Compound, Space group, System, Method, Result
CoNi4Si10, C2/m, -1% uniaxial strain along [001], GGA-PBEsol, atomic volume 12.8 Å3/atom
Zr₃PdNiCuAl₃, P-6, -, MACE-MPA-0 (machine-learned potential), bulk elastic modulus 122 GPa